an extra He atom in amorphous TaN, in one cell, at the highest saddle of the easiest endless path, with nearby atoms N 1.92, Ta 1.93, N 1.94, Ta 2.02, Ta 2.05, N 2.13 Å away; DFT-r2SCAN (remark: a learned potential made the glass); He net atomic charge (Bader partitioning): -0.13 e; est. partial vol. of He: 3.9 Å^3; Δr_max over all host atoms (found for Ta): 0.24 Å
added helium atom in amorphous Ti37Al27C36, in one cell, at the highest saddle of the easiest endless path, with nearby atoms Al 2.14, Al 2.15, Al 2.20, C 2.24, C 2.35, Ti 2.51, Ti 2.53, Ti 2.95, Ti 3.17, Ti 3.20 Å away; DFT-r2SCAN (remark: a learned potential made the glass); He net atomic charge (Bader partitioning): -0.16 e; est. partial vol. of He: 9.9 Å^3; Δr_max over all host atoms (found for Ti): 0.60 Å
Ru2Al3 [I4/mmm], interstitial He, most stable site, He next to 2 Ru; DFT-r2SCAN; partial charge on helium from Bader analysis: -0.15 e; He Bader volume: 3.9 Å^3
glassy La2Si2O7, one He atom, solute at rest in its lowest-energy site in one amorphous cell, centred 2.96 Å from the nearest atom of the solute-free host, minimum solute–host separation r(He–La) = 2.96 Å; r2SCAN+rVV10 (remark: a learned potential made the glass); atoms-in-molecules (AIM) charge on helium: -0.02 e; maximum atomic displacement of the glass: 0.02 Å; glass-network distortion energy ΔE_dist: 0.00 eV